Calculated properties

C (Fd-3m), Na on C's site, charge 0, spin 3/2, about Td symmetry, nucleus: C with 4 C at 1.48 to 1.55 Å, 1.48 Å from the atom with the most spin, mean of 12 alike / DD-PBE0 on HSE06 geometries / ¹³C isotropic hyperfine parameter a_iso: -6.84 MHz / anisotropic ¹³C HFC A_aniso (A∥ = A_iso + 2A_aniso): 0.54 MHz / N↑ − N↓ in the atom's Voronoi cell: 0.000 electrons
4H-silicon carbide, P-B pair (P_Si–B_C), 4H polytype, charge +1, spin 1/2, on the quasi-cubic site of C and the quasi-cubic site of Si, about C1 symmetry, nucleus: C with 4 Si at 1.87 to 1.89 Å, 3.14 Å from the atom with the most spin / DFT-HSE06 / ¹³C isotropic hyperfine parameter a_iso: 2.31 MHz / anisotropic ¹³C HFC A_aniso (A∥ = A_iso + 2A_aniso): 2.97 MHz / N↑ − N↓ in the atom's Voronoi cell: 0.024 electrons / spin-up minus spin-down s occupation in the atom's PAW sphere: 0.001 electrons / p-orbital spin population in the atom's PAW sphere: 0.015 electrons